## C14H8AgN3O3 (P-1)
r²SCAN+rVV10 shifted to the HSE06 gap results
refractive index at 589 nm for light polarized at 50° to b: 1.74
refractive index at 45° from [001] at a wavelength of 589 nm: 2.17
refractive index at 48° from [001] at a wavelength of 589 nm: 2.44

## Mn3TiP6Te2O24 (No. 146)
r²SCAN+U shifted to the HSE06 gap results
RI at 589 nm (polarization ⊥ c): 1.86
c-axis refractive index at 589 nm: 1.95

## scandium(III) selenide (Sc2Se3) (No. 148)
r²SCAN shifted to the HSE06 gap results
RI at 589 nm (polarization ⊥ c): 3.29
c-axis refractive index at 589 nm: 3.30

## CsEu(SO4)2 (No. 147)
r²SCAN shifted to the HSE06 gap results
RI at 589 nm (polarization ⊥ c): 1.63
c-axis refractive index at 589 nm: 1.66

## calcium zinc oxide (Ca2ZnO3) (No. 71)
r²SCAN shifted to the HSE06 gap results
refractive index n along [100] at λ = 589 nm: 1.97
n (E ∥ b, λ = 589 nm): 1.96
c-axis refractive index at 589 nm: 1.94

## rubidium potassium tin oxide (RbKSnO3) (No. 15)
r²SCAN shifted to the HSE06 gap results
refractive index at 589 nm for light polarized almost perpendicular to the bc plane: 1.71
refractive index at 3° from [001] at a wavelength of 589 nm: 1.76
n (E ∥ b, λ = 589 nm): 1.77

## La3CoSiS7 (No. 173)
r²SCAN shifted to the HSE06 gap results
RI at 589 nm (polarization ⊥ c): 2.68
c-axis refractive index at 589 nm: 2.65

## potassium europium vanadium oxide (K3EuV2O8) (No. 11)
r²SCAN shifted to the HSE06 gap results
n(589 nm) at 31° from the a axis: 1.82
n (E ∥ b, λ = 589 nm): 1.83
refractive index at 30° from [001] at a wavelength of 589 nm: 1.86